How well do first-principles methods describe Rb2CrCl4 (Cmce)?

Curie-Weiss temperature. Calculations give 491 K with r²SCAN+rVV10 fit to orders. In the lab it is 92 K (orthorhombically distorted K2NiF4 type).

Curie temperature. Calculations give 207 K with r²SCAN+rVV10 fit to orders, Monte Carlo. Measurements give 52.4 K (orthorhombically distorted K2NiF4 type).